r²SCAN+D3(BJ) gives Rb2SeBr3Cl3 [R-3m] a volume of 30 Å3/atom.